Computed values

## Ta6Mo (I4/mmm)
r2SCAN meta-GGA results
field gradient Vzz (Mo): -1.63 ×10²¹ V/m²
field gradient's asymmetry (Mo): 0.00
quadrupole coupling size (Mo): 0.867 MHz
highest NQR line (Mo): 0.260 MHz

## Rb2NpF8 (I4/mmm)
r²SCAN+U results
field gradient Vzz (Rb): 1.69 ×10²¹ V/m²
field gradient's asymmetry (Rb): 0.00
quadrupole coupling size (Rb): 5.46 MHz
highest NQR line (Rb): 2.73 MHz
field gradient Vzz (F): 9.87 ×10²¹ V/m²
field gradient's asymmetry (F): 0.07

## Cs3Rb3VI8 (R-3m)
r²SCAN+U+rVV10 results
field gradient Vzz (Cs): 5.70 ×10²¹ V/m²
field gradient's asymmetry (Cs): 0.95
quadrupole coupling size (Cs): 0.473 MHz
highest NQR line (Cs): 0.091 MHz
field gradient Vzz (Rb): 2.88 ×10²¹ V/m²
field gradient's asymmetry (Rb): 0.49

## Tl2CaBr4 (Pbam)
r²SCAN+rVV10 results
field gradient Vzz (Tl): 6.36 ×10²¹ V/m²
field gradient's asymmetry (Tl): 0.87
field gradient Vzz (Ca): 1.18 ×10²¹ V/m²
field gradient's asymmetry (Ca): 0.79
quadrupole coupling size (Ca): 1.16 MHz
highest NQR line (Ca): 0.232 MHz

## ZrVAg (P4/nmm)
r2SCAN meta-GGA results
field gradient Vzz (Zr): -2.76 ×10²¹ V/m²
field gradient's asymmetry (Zr): 0.32
quadrupole coupling size (Zr): 11.8 MHz
highest NQR line (Zr): 3.46 MHz
field gradient Vzz (V): 2.04 ×10²¹ V/m²
field gradient's asymmetry (V): 0.99

## KTlGa2I4 (P2/m)
r²SCAN+rVV10 results
field gradient Vzz (K): -0.40 ×10²¹ V/m²
field gradient's asymmetry (K): 0.01
quadrupole coupling size (K): 0.583 MHz
highest NQR line (K): 0.292 MHz
field gradient Vzz (Tl): -1.92 ×10²¹ V/m²
field gradient's asymmetry (Tl): 0.13

## BaYFe2O5 (Pmma)
r²SCAN+U results
field gradient Vzz (Ba): 7.80 ×10²¹ V/m²
field gradient's asymmetry (Ba): 0.24
quadrupole coupling size (Ba): 44.5 MHz
highest NQR line (Ba): 22.5 MHz
field gradient Vzz (Y): -2.05 ×10²¹ V/m²
field gradient's asymmetry (Y): 0.80

## SrCu2In5 (Immm)
r2SCAN meta-GGA results
field gradient Vzz (Sr): 2.15 ×10²¹ V/m²
field gradient's asymmetry (Sr): 0.47
quadrupole coupling size (Sr): 15.8 MHz
highest NQR line (Sr): 2.59 MHz
field gradient Vzz (Cu): 1.12 ×10²¹ V/m²
field gradient's asymmetry (Cu): 0.21